1. TiSnO₄ (space group No. 109): revTPSS average electron effective mass 0.96 m_0
2. MoN (space group No. 156): PBEsol+DMFT maximum dynamically screened moment of a d shell in the paramagnetic state 0.108 μ_B, maximum equal-time d-shell moment 1.697 μ_B